{"compound": "polar orthorhombic (Pca21) ZrO2 with Nd on 6.25% of the cation sites and compensating vacancies on 1.56% of the O sites", "system": "clamped to the polar phase's (001) plane at 0% biaxial strain, in its own lowest orientation, one quasi-random Zr30Nd2O63 cell", "method": "HSE06 on r2SCAN+rVV10 geometries", "remark": "not checked against measurements; 4f levels left out", "highest filled level relative to the polar Pca21 film's (aligned at the anions) [eV]": 0.00, "lowest empty level relative to the polar Pca21 film's (aligned at the anions) [eV]": 0.00}
{"compound": "polar orthorhombic (Pca21) Hf0.5Zr0.5O2 with Be on 3.12% of the cation sites and compensating vacancies on 1.56% of the O sites", "system": "clamped to the polar phase's (001) plane at +2% biaxial strain, in its own lowest orientation, one quasi-random Zr16Hf15BeO63 cell", "method": "HSE06 on r2SCAN+rVV10 geometries", "remark": "not checked against measurements", "highest filled level relative to the polar Pca21 film's (aligned at the anions) [eV]": -0.04, "lowest empty level relative to the polar Pca21 film's (aligned at the anions) [eV]": 0.05}
{"compound": "antipolar orthorhombic (Pbca) HfO2 with Sc on 6.25% of the cation sites and compensating vacancies on 1.56% of the O sites", "system": "clamped to the polar phase's (111) plane at -3% biaxial strain, in its own lowest orientation, one quasi-random Hf30Sc2O63 cell", "method": "HSE06 on r2SCAN+rVV10 geometries", "remark": "not checked against measurements", "highest filled level relative to the polar Pca21 film's (aligned at the anions) [eV]": -0.12, "lowest empty level relative to the polar Pca21 film's (aligned at the anions) [eV]": 0.14}
{"compound": "Pbcn-phase HfO2 with Y substituting 6.25% of the cations, compensated by O vacancies at 1.56% of O sites", "system": "polar-phase (111) in-plane lattice, ε_∥ = +3%, this phase in its lowest-energy epitaxial orientation, single quasirandom Hf30Y2O63 supercell", "method": "HSE06 on r2SCAN+rVV10 geometries", "remark": "not checked against measurements", "highest filled level relative to the polar Pca21 film's (aligned at the anions) [eV]": -0.24, "lowest empty level relative to the polar Pca21 film's (aligned at the anions) [eV]": -0.20}
{"compound": "ZrO2 with the monoclinic P21/c structure, N incorporated on 3.12% of anion sites, O-site vacancies (1.56%) providing charge compensation", "system": "clamping: polar-phase (001) plane at -2% biaxial strain, orientation: lowest in energy for this phase, cell: Zr32O61N2", "method": "HSE06 on r2SCAN+rVV10 geometries", "remark": "not checked against measurements", "highest filled level relative to the polar Pca21 film's (aligned at the anions) [eV]": 0.06, "lowest empty level relative to the polar Pca21 film's (aligned at the anions) [eV]": 0.07}
{"compound": "monoclinic Hf0.5Zr0.5O2 (P21/c) with uncompensated O vacancies on 1.56% of O sites", "system": "polar-phase (111) in-plane lattice, ε_∥ = 0%, this phase in its lowest-energy epitaxial orientation, single quasirandom Hf16Zr16O63 supercell", "method": "HSE06 on r2SCAN+rVV10 geometries", "remark": "not checked against measurements; the monoclinic phase is strongly distorted", "highest filled level relative to the polar Pca21 film's (aligned at the anions) [eV]": 0.06, "lowest empty level relative to the polar Pca21 film's (aligned at the anions) [eV]": 0.07}
{"compound": "Er-doped tetragonal (P42/nmc) ZrO2 with Er on 6.25% of cation sites and compensating vacancies on 1.56% of O sites", "system": "polar-phase (001) in-plane lattice, ε_∥ = -2%, this phase in its lowest-energy epitaxial orientation, single quasirandom Zr30Er2O63 supercell", "method": "HSE06 on r2SCAN+rVV10 geometries", "remark": "not checked against measurements; 4f levels left out", "highest filled level relative to the polar Pca21 film's (aligned at the anions) [eV]": -0.06, "lowest empty level relative to the polar Pca21 film's (aligned at the anions) [eV]": 0.67}